DFT results

rhombohedral InMn2GaO6 (No. 146), Cl-on-O substitution (3-fold site), 1 in 24 by GGA-PBEsol => energy of substitution 3.15 eV
monoclinic CaGa4O7 (No. 15), Ge-on-O substitution (site 1 of 4), 1 in 14 by HSE => energy of substitution 6.95 eV
monoclinic beryllium diphosphide (No. 15), Cl-on-Be substitution (site 2 of 2), 1 in 8 by GGA-PBEsol (remark: doubtful) => energy of substitution 2.63 eV
monoclinic MgCd3Zn2Se6 (No. 8), As-on-Se substitution (site 4 of 6), 1 in 18 by r²SCAN => energy of substitution 2.41 eV
hexagonal Co3Ag (No. 187), Zn-on-Ag substitution, 1 in 9 by GGA-PBEsol => energy of substitution -1.06 eV
monoclinic HfTiSi2O8 (No. 6), S-on-O substitution (site 8 of 8), 1 in 32 by r²SCAN => energy of substitution 4.98 eV
Ir3Ga2Al (P4/mmm), Sn substituting for Ga, 1 in 8 by PET-MAD-S 1.6 (machine-learned potential) (remark: doubtful: it relaxed to a cell whose proportions differ from the given one's by over 8%) => energy of substitution 1.59 eV
K2TaSnO6 (Fm-3m), Ge substituting for Sn, 1 in 4 by PET-MAD-S 1.6 (machine-learned potential) => energy of substitution 0.82 eV
Sb2S2Te (R3m), Bi substituting for Sb (next to 3 S and 3 Te), 1 in 14 by DFT-LDA (remark: doubtful: it includes the strain energy of another functional's geometry) => energy of substitution 0.54 eV
tetragonal Sr2Au4InSn3 (No. 115), Mg-on-In substitution, 1 in 4 by r²SCAN => energy of substitution -0.43 eV
tetragonal V5Se4 (No. 87), Pb-on-vanadium substitution (7-fold site), 1 in 15 by r²SCAN => energy of substitution 2.92 eV
Ti5In3 (Cmmm), Sn substituting for In (next to 4 In and 8 Ti), 1 in 12 by WC (remark: doubtful: it includes the strain energy of another functional's geometry) => energy of substitution -0.26 eV
ilmenite cadmium metastannate, Er-on-Sn substitution, 1 in 8 by GGA-PBEsol => energy of substitution -2.40 eV
Co3CuN (Pm-3m), B substituting for N, 1 in 8 by PET-OMat-S (machine-learned potential) => energy of substitution 0.81 eV
Zr3C2S (P63/mmc), Si substituting for C, 1 in 16 by r2SCAN+SOC => energy of substitution 2.52 eV
orthorhombic ZrSnSe4 (No. 31), Ti-on-Zr substitution, 1 in 4 by SG4 (remark: doubtful: it includes the strain energy of another functional's geometry) => energy of substitution 0.70 eV